DFT results

Formula & System & Method & Remark & Result \\
\hline
crystalline ZnTe (F-43m) containing 6.25 P_Te impurities per hundred Te sites (1.1×10²¹ cm⁻³) & periodic dopant array, charge state q = 0, cell fixed to the undoped r2SCAN+rVV10 lattice, no SOC & HSE06 on r²SCAN geometries & not checked against measurements & conduction valley offset ΔE$_L$ from the band edge (undoped host) 0.398 eV; conduction valley shift (E$_L$ − E$_c$)_doped − (E$_L$ − E$_c$)_undoped 0.042 eV \\
GaP (F-43m) with S on 6.25% of the P sites (1.5×10²¹ cm⁻³) & periodic array of neutral dopants, at the undoped r2SCAN lattice, no spin-orbit coupling & LAK on r²SCAN geometries & not checked against measurements & conduction valley offset ΔE$_L$ from the band edge (undoped host) 0.234 eV; conduction valley shift (E$_L$ − E$_c$)_doped − (E$_L$ − E$_c$)_undoped -0.021 eV; E$_c$(Γ) − E$_{CBM}$ in the undoped host 0.657 eV; doping-induced shift of the Γ valley relative to the conduction band edge -0.137 eV \\